Calculated properties

Calculations on CuCo2CrO4 (space group C2/m) (ε_biax = +2.4% in the (001) plane, all other strains zero) with PBEsol yield a ⟨dNN⟩ of 1.921 Å, a shortest bond length from Cu to its first coordination sphere of 1.925 Å and a longest Cu–X distance (X = first-shell neighbor) of 1.925 Å.
Calculations on Be2Cd3SSe4 (space group I-4m2) (ε_biax = +3% in the (001) plane, all other strains zero) with HSE06 yield a ⟨dNN⟩ of 2.486 Å, a shortest bond length from Se to its first coordination sphere of 2.342 Å and a longest Se–X distance (X = first-shell neighbor) of 2.659 Å.
With PBEsol, we obtain for Fe2Co3Mn4 (space group C2/m) (on the lattice of Fe2Co3Pt4) a ⟨dNN⟩ of 2.470 Å and an average nearest-neighbor distance at the 12-coordinate Mn site of 2.655 Å.
With PBEsol, we obtain for CeCoAs2 (space group P4/nmm) (at the lattice parameters of CePdAs2) a ⟨dNN⟩ of 2.647 Å and an average nearest-neighbor distance at the 8-coordinate Co site of 2.585 Å.
Calculations on SrPbBi2 (space group P4/mmm) (at the lattice parameters of SrGaBi2) with r2SCAN yield a ⟨dNN⟩ of 3.465 Å and an average nearest-neighbor distance at the 12-coordinate Pb site of 3.478 Å.
With HSE06+D3, we obtain for C4H5N3O2 (space group P1) ([010] axis strained by +2%, remaining dimensions unchanged) a ⟨dNN⟩ of 1.169 Å, a shortest bond length from C to its first coordination sphere of 1.079 Å and a longest C–X distance (X = first-shell neighbor) of 1.413 Å.
With r2SCAN+rVV10, we obtain for PdGeS2Se (space group C2/m) (ε_biax = +1.5% in the (010) plane, all other strains zero) a ⟨dNN⟩ of 2.287 Å, a shortest bond length from Se to its first coordination sphere of 2.384 Å and a longest Se–X distance (X = first-shell neighbor) of 2.442 Å.
With r2SCAN, we obtain for Mg3Y3Au2Cu (space group P-62m) (ε_biax = +2.4% in the (11-20) plane, all other strains zero) a ⟨dNN⟩ of 2.906 Å, a shortest bond length from Cu to its first coordination sphere of 2.737 Å and a longest Cu–X distance (X = first-shell neighbor) of 2.758 Å.
With r2SCAN, we obtain for Cu3Bi (space group Pmmn) (at the lattice parameters of Cu3Sn) a ⟨dNN⟩ of 2.517 Å and an average nearest-neighbor distance at the 12-coordinate Bi site of 2.756 Å.
With r2SCAN, we obtain for Ag2HgSnSTe3 (space group Cm) (ε_biax = +1.6% in the (010) plane, all other strains zero) a ⟨dNN⟩ of 2.658 Å, a shortest bond length from S to its first coordination sphere of 2.450 Å and a longest S–X distance (X = first-shell neighbor) of 2.874 Å.
Calculations on Pd4CuIn5 (space group P3m1) (on the lattice of Ag4CuIn5) with r2SCAN (remark: doubtful: a control may not isolate what it is meant to, or may not be quite as described) yield a ⟨dNN⟩ of 2.746 Å and an average nearest-neighbor distance at the 12-coordinate Pd site of 2.985 Å.
Calculations on Ti8CoZn3 (space group P4/mmm) (strained +4.5% in shear between [110] and [001]) with r2SCAN yield a ⟨dNN⟩ of 2.644 Å, a shortest bond length from Zn to its first coordination sphere of 2.692 Å and a longest Zn–X distance (X = first-shell neighbor) of 3.000 Å.
Calculations on AgCuBi (space group I4/mmm) ([100] axis strained by +2.4%, remaining dimensions unchanged) with r2SCAN yield a ⟨dNN⟩ of 2.737 Å, a shortest bond length from Ag to its first coordination sphere of 2.660 Å and a longest Ag–X distance (X = first-shell neighbor) of 3.109 Å.
Calculations on Cr2B3 (space group Cmcm) (strained +1.2% in shear between [100] and [001]) with r2SCAN yield a ⟨dNN⟩ of 1.904 Å, a shortest bond length from B to its first coordination sphere of 1.700 Å and a longest B–X distance (X = first-shell neighbor) of 1.763 Å.
Calculations on AuIn2 (space group Pnma) (ε_biax = +2% in the (010) plane, all other strains zero) with r2SCAN yield a ⟨dNN⟩ of 2.870 Å, a shortest bond length from In to its first coordination sphere of 2.794 Å and a longest In–X distance (X = first-shell neighbor) of 3.673 Å.
With PBEsol, we obtain for hexagonal InGaO3 (at the lattice parameters of InAlO3) a ⟨dNN⟩ of 1.954 Å and an average nearest-neighbor distance at the 5-coordinate Ga site of 1.900 Å.
With r2SCAN, we obtain for Ti4N5 (space group I4/m) (strained +3.6% in shear between [110] and [001]) a ⟨dNN⟩ of 2.042 Å, a shortest bond length from N to its first coordination sphere of 2.040 Å and a longest N–X distance (X = first-shell neighbor) of 2.208 Å.
With r2SCAN, we obtain for A15 V3Pd (space group Pm-3n) (strained +1.2% in shear between [110] and [001]) a ⟨dNN⟩ of 2.459 Å, a shortest bond length from V to its first coordination sphere of 2.390 Å and a longest V–X distance (X = first-shell neighbor) of 2.949 Å.
With PBEsol, we obtain for Fe2Co2Si (space group R-3m) (on the lattice of Fe2Co2Al) a ⟨dNN⟩ of 2.413 Å and an average nearest-neighbor distance at the 14-coordinate Si site of 2.594 Å.
Calculations on Pb3SnS4 (space group Cmmm) (at the lattice parameters of Pb3SnSe4) with r2SCAN yield a ⟨dNN⟩ of 3.057 Å and an average nearest-neighbor distance at the 6-coordinate S site of 3.071 Å.
Calculations on BeCd3Te4 (space group I-42m) (strained +1.12% in shear between [100] and [001]) with HSE06 yield a ⟨dNN⟩ of 2.602 Å, a shortest bond length from Cd to its first coordination sphere of 2.823 Å and a longest Cd–X distance (X = first-shell neighbor) of 2.860 Å.
With r2SCAN+D3(BJ), we obtain for HfSn2Te6 (space group C2/m) ([001] axis strained by -1.5%, remaining dimensions unchanged) a ⟨dNN⟩ of 2.896 Å, a shortest bond length from Sn to its first coordination sphere of 2.917 Å and a longest Sn–X distance (X = first-shell neighbor) of 3.008 Å.
With r2SCAN, we obtain for NbPd2 (space group Immm) (ε_biax = +2.4% in the (001) plane, all other strains zero) a ⟨dNN⟩ of 2.803 Å, a shortest bond length from Nb to its first coordination sphere of 2.803 Å and a longest Nb–X distance (X = first-shell neighbor) of 2.899 Å.
Calculations on Ag3In (space group I4/mmm) ([001] axis strained by +1.6%, remaining dimensions unchanged) with r2SCAN yield a ⟨dNN⟩ of 2.977 Å, a shortest bond length from In to its first coordination sphere of 2.977 Å and a longest In–X distance (X = first-shell neighbor) of 2.978 Å.